Calculated properties

Within DFT (PBE), FeCo2 (P-6m2, #187) is found to have a net spin moment of 1.9 μ_B/atom.
IrNi2Cu3 (P3m1, #156) was studied in DFT (PBEsol), where its net spin moment equals 0.2 μ_B/atom.